Computed values

| Formula | Space group | System | Functional | Remark | Result |
|---|---|---|---|---|---|
| PtIn2 | - | (101) film, about 11 Å thick, with Ga for the outermost In | DFT-HSE06 | - | calculated energy gap 0.0 eV |
| HfZr2TaSe8 | P2/m, No. 10 | substitutional sulfur impurity at the selenium site (site 3 of 4), 1 out of 16 | DFT-HSE06 | doubtful: it includes the strain energy of another functional's geometry | substitutional energy -0.3 eV |
| tetragonal YNbO4 | I41/a | Mn substituting for Nb, 1 in 10 | DFT-PBEsol | - | substitutional energy 5.0 eV |
| Cs2TeCl4Br2 | I4/mmm, No. 139 | neutral missing bromine atom, 36-atom cell, chemical potentials of the pure elements | DFT-HSE06 | - | formation energy 1.5 eV |
| MgIn2SnO6 | R3, No. 146 | neutral missing magnesium atom, cell size N_atoms = 40 | DFT-r2SCAN | - | average outward breathing displacement of the defect's nearest neighbours 0.138 Å; maximum host-atom displacement Δr_max 0.212 Å |
| CaInN | P4/nmm, No. 129 | - | DFT-PBEsol | - | cell volume per atom 18 Å^3/atom |
| CsKAgSb | Ama2 | (110) surface, 12.8 Å film | r²SCAN+D3(BJ) | - | surface formation energy 0.6 J/m^2 |
| MnIr2Al4 | R-3m, No. 166 | - | MACE-MPA-0 (machine-learned potential) | - | elastic constant C44 60.13 GPa; VRH Poisson's ratio 0.296; longitudinal wave velocity of the polycrystalline aggregate 5.457 km/s; shear sound speed (polycrystalline) 2.937 km/s; elastic Debye temperature θ_D 395.5 K |
| BaAg2Ge2 | - | (100) film, ≈9-Å-thick layer | DFT (LDA) | - | electron work function 3.6 eV |
| TaO2 | I41/a, No. 88 | substitutional scandium impurity at the tantalum site, 1 out of 8 | vdW-DF-cx | doubtful: it includes the strain energy of another functional's geometry | substitutional energy -3.0 eV |
| Sc3CoIn | P63/mmc, No. 194 | (10-10)-oriented surface, 11.8-Å-thick slab | DFT-HSE06 | doubtful: it includes the strain energy of another functional's geometry | surface formation energy 1.0 J/m^2 |
| double perovskite Ca2AlNbO6 | - | neutral oxygen interstitial, 40-atom cell, chemical potentials of the pure elements | r²SCAN+rVV10 | doubtful: it includes the strain energy of another functional's geometry | formation energy 1.6 eV |
| PdPt3Ge2 | Pmc21, No. 26 | - | DFT-HSE06 | - | electronic DOS in a window of about ±0.4 eV centered on the Fermi energy 0.142 states/eV per atom |
| Eu3Bi2S4F4 | I4/mmm, No. 139 | - | HSE06+D3(BJ) | doubtful: it includes the strain energy of another functional's geometry | ΔH_f -2.5 eV/atom |
| Y5Pd4In | P4/mmm | (110) surface, 9.9 Å film | N12 | - | electron work function 2.9 eV |
| A15 Nb3Au | - | substitutional scandium impurity at the gold site, 1 out of 8 | DFT-PBEsol | - | electronic DOS in a window of about ±0.4 eV centered on the Fermi energy 1.138 states/eV per atom |
| RbNaHg2Br6 | R-3 | (11-20) surface, 10.7 Å film | HSE12s+SOC | doubtful: the cells may differ in a second way, such as a distortion that only some of them made, so their differences needn't come from the stated change | calculated energy gap 3.8 eV |
| Cu2RhSe4 | P2/m | Br substituting for Se (next to 2 Cu and 2 Rh), 1 in 16 | GAM | - | substitutional energy -0.6 eV |
| SrSnS2F | P4/nmm, No. 129 | (100)-oriented surface, 5.8-Å-thick slab | SCAN+rVV10 | - | electronic DOS in a window of about ±0.2 eV centered on the Fermi energy 0.333 states/eV per atom |
| Ba2RhNi2 | R-3m | - | DFT-r2SCAN | - | cell volume per atom 29 Å^3/atom |
| RbKZnGe | Amm2, No. 38 | - | vdW-DF2 | - | cell volume per atom 36 Å^3/atom |
| In2TiO3 | Pnma | - | DFT-PBEsol | - | ΔH_f -1.9 eV/atom |
| SrInBF6 | P1, No. 1 | - | vdW-DF | doubtful | directionally averaged hole effective mass (harmonic mean) 3.048 m_0 |
| Zn3Ga2Ge3N8 | P-4 | C substituting for N (next to 1 Ga, 2 Ge and 1 Zn), 1 in 16 | DFT-r2SCAN | - | net μ_spin per cell 1 Bohr magnetons; largest atomic spin magnetic moment 0.327 Bohr magnetons |
| In3BN4 | P63mc, No. 186 | - | r²SCAN+SOC | - | calculated width of the largest electronic gap close to E_F 0.403 eV; calculated HOMO-LUMO energy gap ΔE_HL 0.403 eV |
| PtAuSn4 | P4/mmm, No. 123 | - | PET-MAD-S 1.6 (machine-learned potential) | - | elastic constant C44 7.71 GPa; VRH Poisson's ratio 0.414; longitudinal wave velocity of the polycrystalline aggregate 3.116 km/s; shear sound speed (polycrystalline) 1.196 km/s; elastic Debye temperature θ_D 139.8 K |
| GaAlNAs | P2221, No. 17 | (110)-oriented surface, 10.7-Å-thick slab | r²SCAN+rVV10 | - | calculated min. direct gap 0.571 eV |
| Ca2Zn4Al3Sn | C222 | - | DFT-r2SCAN | - | ΔH_f -0.3 eV/atom |
| Mn2FePdNi2 | P4mm, No. 99 | (110)-oriented surface, 3.9-Å-thick slab | DFT-r2SCAN | - | surface formation energy 1.9 J/m^2 |
| SrCaAuZn | Amm2, No. 38 | - | DFT-r2SCAN | - | cell volume per atom 28 Å^3/atom |
| Ta3Mo | Fm-3m, No. 225 | (110)-oriented surface, 4.6-Å-thick slab | DFT-PBEsol | - | electronic DOS in a window of about ±0.2 eV centered on the Fermi energy 1.385 states/eV per atom |
| Zr4PtIn2Ga | I4/mmm | - | SevenNet-l3i5 (machine-learned potential) | doubtful: it relaxed to a cell whose proportions differ from the given one's by over 8% | polycrystalline shear modulus in the Voigt-Reuss-Hill approximation 21.84 GPa; Hill-averaged Young's modulus 61.54 GPa; maximum zone-centre phonon frequency ω_max of the modelled cell 188.0 cm^-1; energy relative to the composition-weighted average of Zr4PtIn3 and Zr4PtGa3 in their P4/mmm forms 14.66 meV atom⁻¹; VRH Poisson's ratio 0.409; longitudinal wave velocity of the polycrystalline aggregate 4.038 km/s |